Calculations on sinoite (disilicon dinitride oxide) (+2.4% uniaxial strain along [100], other dimensions held) with DFT (LDA) yield an electron effective mass of 0.48 mₑ. With DFT-r2SCAN, we obtain for AgAlPt2F12 (space group P-1) (remark: doubtful) an electron effective mass of 4.23 mₑ. With DFT-PBE, we obtain for cubic lanthanum aluminium oxide (space group Pm-3m) an electron effective mass of 0.56 mₑ. Calculations on SrAl$_{2}$ZrO$_{6}$ (strontium aluminum zirconium oxide) (space group I-42m) with DFT-r2SCAN yield an electron effective mass of 1.22 mₑ. With vdW-DF-C09, we obtain for AlB$_{7}$N$_{8}$ (space group Cm) an electron effective mass of 1.55 mₑ. With r2SCAN+D3(BJ), we obtain for rocksalt sodium bromide (space group Fm-3m) an electron effective mass of 0.33 mₑ. With DFT-PBE, we obtain for indium gallium zinc oxide (InGaZnO$_{4}$) (space group R3m) (+1% biaxial strain in the (0001) plane) an electron effective mass of 0.19 mₑ. Measurements on unstrained InGaZnO4 (amorphous) find an electron mass of 0.34 m_e. Calculations on zirconium(IV) silicate (ZrSiO$_{4}$) (space group C2) with DFT-PBEsol yield an electron effective mass of 1.24 mₑ. Calculations on hexagonal delafossite YCuO$_{2}$ (at 3 GPa) with DFT (LDA) yield an electron effective mass of 0.71 mₑ. With rVV10, we obtain for W$_{2}$S$_{3}$Se (space group P3m1) (remark: doubtful) an electron effective mass of 0.47 mₑ. Calculations on InGaAlN$_{3}$ (indium gallium aluminum nitride) (space group P3m1) (+0.75% biaxial strain in the (0001) plane) with DFT-PBE yield an electron effective mass of 0.15 mₑ. Calculations on Sc$_{2}$MgCdGa$_{2}$O$_{8}$ (space group Pm) with DFT-PBE yield an electron effective mass of 0.37 mₑ. With GLLB-SC, we obtain for cubic ZnIn2S4 (space group Fd-3m) an electron effective mass of 0.16 mₑ. Calculations on Na2BiSbO6 (space group R3) (+1% biaxial strain in the (0001) plane) with PBE+D3(BJ) yield an electron effective mass of 0.41 mₑ. With LAK, we obtain for MgSnO$_{2}$ (magnesium tin oxide) (space group P2$_{1}$/m) (+1% uniaxial strain along [010], other dimensions held) an electron effective mass of 0.69 mₑ. Calculations on hexagonal InGaO3 (space group P63/mmc) with DFT-PBE yield an electron effective mass of 0.20 mₑ. Calculations on InGaN$_{2}$ (indium gallium nitride) (space group Cm) with DFT-PBE yield an electron effective mass of 0.05 mₑ. Calculations on Cs$_{2}$HgS$_{2}$ (cesium mercury sulfide) (space group Pbam) with DFT-PBEsol yield an electron effective mass of 0.54 mₑ. Calculations on SnSi$_{2}$ (tin silicide) (space group Imm2) with rev-vdW-DF2 (remark: doubtful: the k-points may have missed a band edge, or a crossing of bands) yield an electron effective mass of 0.22 mₑ. Calculations on m-hafnium(IV) oxide with optB88-vdW yield an electron effective mass of 1.26 mₑ. Calculations on α-Si3N4 (space group P31c) (-3% biaxial strain in the (0001) plane) with GFN1-xTB (tight binding) yield an electron effective mass of 1.23 mₑ. Measurements on Si3N4 (amorphous) find an electron mass of 0.5 m_e (film, approximate value). Calculations on Cu$_{4}$ClI$_{3}$ (space group Cm) with vdW-DF yield an electron effective mass of 0.22 mₑ. With SCAN, we obtain for β-plumbous fluoride (+2.4% biaxial strain in the (001) plane) an electron effective mass of 0.76 mₑ. With DFT-PBE, we obtain for AuGaC$_{2}$O$_{6}$ (space group R-3) an electron effective mass of 0.68 mₑ. With PBE+D3(BJ), we obtain for ScSbSeTe$_{2}$ (space group P2$_{1}$/m) (-4.5% biaxial strain in the (001) plane, other dimensions held) (remark: doubtful) an electron effective mass of 1.01 mₑ. Calculations on RbLiMgF4 (space group P4/mmm) with DFT-r2SCAN yield an electron effective mass of 0.58 mₑ. Calculations on Cu$_{2}$ClBr (space group P3m1) (-0.8% biaxial strain in the (0001) plane) with GFN1-xTB (tight binding) yield an electron effective mass of 0.37 mₑ. With PBE+D3(BJ), we obtain for Al$_{2}$PSb (space group R3m) (at 4 GPa) an electron effective mass of 0.33 mₑ. With PBE+D3(BJ), we obtain for AlPSe$_{4}$ (space group I222) an electron effective mass of 0.62 mₑ. With DFT-r2SCAN, we obtain for BaPbSn$_{2}$O$_{6}$ (barium lead tin oxide) (space group P4/mmm) (+0.5% uniaxial strain along [001]) an electron effective mass of 0.25 mₑ. With DFT-PBEsol, we obtain for Ga$_{3}$YN$_{4}$ (gallium yttrium nitride) (space group Amm2) an electron effective mass of 0.15 mₑ. Calculations on Nb2O5 (space group I4/mmm) with DFT-PBEsol yield an electron effective mass of 0.37 mₑ. When Nb2O5 (phase not stated) is measured, the electron mass is 3 m_e (density-of-states).